Calculated properties

r2SCAN+U run on Pb3Mg2GeV2O12 (space group I4_1/acd) finished: net magnetization = 0.00 μ_B/atom
r2SCAN meta-GGA run on FeHfTe (space group F-43m) finished: net magnetization = 0.00 μ_B/atom
r2SCAN meta-GGA run on Tm4B6O15 (space group C2/c) (remark: 4f moments left out) finished: net magnetization = 0.00 μ_B/atom
HSE06 hybrid DFT run on K2Hf3O6(O2) (space group Cmcm) finished: net magnetization = 0.00 μ_B/atom
r2SCAN meta-GGA run on Mg4Al2Te7 (space group C2) finished: net magnetization = 0.00 μ_B/atom
r2SCAN+rVV10 run on bismuth selenochloride (BiSeCl) (space group Pnma) finished: net magnetization = 0.00 μ_B/atom
r2SCAN meta-GGA run on Zr3SiO8 (space group I-42m) finished: net magnetization = 0.00 μ_B/atom
r2SCAN meta-GGA run on MnSb7 (space group R-3m) finished: net magnetization = 0.52 μ_B/atom
r2SCAN meta-GGA run on Sc4TiTaMo4C10 (space group R-3m) finished: net magnetization = 0.00 μ_B/atom
r2SCAN meta-GGA run on Pd3AgH4 (space group Pbam) finished: net magnetization = 0.00 μ_B/atom
HSEsol run on Rh2Si3Te3 (space group R-3) finished: net magnetization = 0.00 μ_B/atom
r2SCAN+rVV10 run on Pb5Bi3 (space group Cmmm) finished: net magnetization = 0.00 μ_B/atom
r2SCAN meta-GGA run on KTl2Cl3 (space group Cmmm) finished: net magnetization = 0.00 μ_B/atom
r2SCAN+U run on FeScF5 (space group C2/c) finished: net magnetization = 0.00 μ_B/atom
r2SCAN+rVV10 run on KTlGa2Te3 (space group C2/m) finished: net magnetization = 0.00 μ_B/atom
r2SCAN meta-GGA run on NaCl-type scandium arsenide finished: net magnetization = 0.00 μ_B/atom